* CuSc$_{2}$SeS$_{3}$ (R$\bar{3}$m, rhombohedral): r²SCAN Fermi-level density of states 0.43 per eV per atom
* RbKHgZnAs2 (P3m1): r2SCAN+rVV10 Fermi-level density of states 0.022 per eV per atom
* NbNi2TeSe2 (P21/m): r2SCAN+rVV10 Fermi-level density of states 0.49 per eV per atom
* U₂NaK₃S₆ (C2/m): r2SCAN+rVV10 Fermi-level density of states 0.16 per eV per atom
* intermetallic SrZrBi$_{3}$ (Pbcm, orthorhombic): r2SCAN+rVV10 Fermi-level density of states 0.58 per eV per atom
* TaRuZn (Cmcm): r²SCAN Fermi-level density of states 0.36 per eV per atom
* ordered NiGa$_{0.25}$Al$_{0.75}$ (R3, rhombohedral): r²SCAN Fermi-level density of states 0.29 per eV per atom
* VRh3Zn2 (P4/mmm): r²SCAN Fermi-level density of states 0.42 per eV per atom
* intermetallic Nb$_{2}$Ru$_{2}$In (Cmcm, orthorhombic): r²SCAN Fermi-level density of states 0.26 per eV per atom
* intermetallic Ca$_{2}$Ni$_{3}$Ga$_{9}$ (C2/c, monoclinic): r²SCAN Fermi-level density of states 0.17 per eV per atom
* intermetallic Au$_{5}$Ga$_{2}$Sn$_{2}$ (C2/m, monoclinic): r²SCAN Fermi-level density of states 0.39 per eV per atom
* intermetallic Pd$_{9}$AgAl$_{2}$ (P4/mmm, tetragonal): r²SCAN Fermi-level density of states 0.80 per eV per atom
* intermetallic VCo$_{4}$Ga$_{5}$ (P4/mmm, tetragonal): r²SCAN Fermi-level density of states 0.24 per eV per atom
* thulium tritelluride (TmTe$_{3}$) (Cmcm, orthorhombic): r2SCAN+rVV10 Fermi-level density of states 0.20 per eV per atom
* intermetallic Mg$_{2}$TiZn$_{3}$ (P4/mmm, tetragonal): r²SCAN Fermi-level density of states 0.40 per eV per atom
* intermetallic LaPtGa$_{2}$Al (Imm2, orthorhombic): r²SCAN Fermi-level density of states 0.46 per eV per atom
* Cr$_{3}$NiSb$_{4}$ (chromium nickel antimonide) (P$\bar{3}$m1, trigonal): r²SCAN Fermi-level density of states 0.25 per eV per atom
* intermetallic WRu$_{3}$ (Pm$\bar{3}$m, cubic): r²SCAN Fermi-level density of states 0.86 per eV per atom
* Ca$_{2}$Zn$_{3}$Si (calcium zinc silicide) (Fmmm, orthorhombic): r²SCAN Fermi-level density of states 0.51 per eV per atom
* intermetallic Y$_{3}$AgSn$_{3}$ (C2/m, monoclinic): r²SCAN Fermi-level density of states 0.49 per eV per atom
* Rh5Ga2Si (Pbam): r²SCAN Fermi-level density of states 0.42 per eV per atom
* Mg5Pd4In (P4/mmm): r²SCAN Fermi-level density of states 0.36 per eV per atom
* Pt3Ag2 (Cm): r²SCAN Fermi-level density of states 0.85 per eV per atom
* intermetallic Ca$_{3}$Ag$_{2}$Sn$_{3}$ (Cmcm, orthorhombic): r²SCAN Fermi-level density of states 0.38 per eV per atom
* Sn$_{4}$BiSbTe$_{2}$ (P2/m, monoclinic): r2SCAN+rVV10 Fermi-level density of states 0.58 per eV per atom
* Cr4Rh4Pt5 (I4/m): r²SCAN Fermi-level density of states 0.95 per eV per atom
* Sr$_{2}$Au$_{4}$Ga$_{3}$Si (strontium gold gallium silicide) (P$\bar{4}$m2, tetragonal): r²SCAN Fermi-level density of states 0.38 per eV per atom
* intermetallic Nb$_{5}$Rh$_{4}$Pd (P4/mmm, tetragonal): r²SCAN Fermi-level density of states 0.80 per eV per atom
* intermetallic Sc$_{4}$Mg$_{5}$Co$_{2}$ (P2/m, monoclinic): r²SCAN Fermi-level density of states 0.71 per eV per atom
* Sr$_{2}$Pd$_{4}$GeSb$_{3}$ (P$\bar{4}$m2, tetragonal): r²SCAN Fermi-level density of states 0.52 per eV per atom
* MnZn2Ga (P4/mmm): r²SCAN Fermi-level density of states 0.31 per eV per atom
* intermetallic Pd$_{8}$AuZn$_{2}$ (C2/m, monoclinic): r²SCAN Fermi-level density of states 0.69 per eV per atom